r2SCAN+rVV10 predicts that Hg2BeTe3 in Cc has a density of 7.35 g cm⁻³, an E_hull (compound itself excluded from the hull) of 17 meV atom⁻¹ and an atomization energy per atom of 2.39 eV atom⁻¹.